HfZrB2O (#160) | GGA-PBEsol | square-wire resistivity ρ (w = 8 nm, T = 300 K) 25.5 μΩ-cm
Ti5N4S (#166) | GGA-PBEsol | square-wire resistivity ρ (w = 8 nm, T = 300 K) 59.2 μΩ-cm
NbRh3 (#221) | GGA-PBEsol | square-wire resistivity ρ (w = 8 nm, T = 300 K) 19.3 μΩ-cm
Cr3Si-type Nb3Sb | GGA-PBEsol | square-wire resistivity ρ (w = 8 nm, T = 300 K) 95.1 μΩ-cm
Mg6RhCd2 (#189) | GGA-PBEsol | square-wire resistivity ρ (w = 8 nm, T = 300 K) 22.7 μΩ-cm
Nb2InC MAX phase | GGA-PBEsol | square-wire resistivity ρ (w = 8 nm, T = 300 K) 30.1 μΩ-cm
ScTi2N3 (#139) | GGA-PBEsol | square-wire resistivity ρ (w = 8 nm, T = 300 K) 30.0 μΩ-cm
RhCuH2 (R-3m) | GGA-PBEsol | square-wire resistivity ρ (w = 8 nm, T = 300 K) 21.4 μΩ-cm
PdPtCu2 (#187) | GGA-PBEsol | square-wire resistivity ρ (w = 8 nm, T = 300 K) 7.9 μΩ-cm
HfTi2Os3 (#123) | GGA-PBEsol | square-wire resistivity ρ (w = 8 nm, T = 300 K) 22.5 μΩ-cm
ThNi2Si2 (#139) | GGA-PBEsol | square-wire resistivity ρ (w = 8 nm, T = 300 K) 21.2 μΩ-cm
Cu5Al (#189) | GGA-PBEsol | square-wire resistivity ρ (w = 8 nm, T = 300 K) 11.1 μΩ-cm
Zr2PN (#194) | GGA-PBEsol | square-wire resistivity ρ (w = 8 nm, T = 300 K) 46.2 μΩ-cm
Hf2ReRh (Fm-3m) | GGA-PBEsol | square-wire resistivity ρ (w = 8 nm, T = 300 K) 38.3 μΩ-cm
LiPdSb (Cmcm) | GGA-PBEsol | square-wire resistivity ρ (w = 8 nm, T = 300 K) 55.4 μΩ-cm
YAuSiH (#164) | GGA-PBEsol | square-wire resistivity ρ (w = 8 nm, T = 300 K) 43.1 μΩ-cm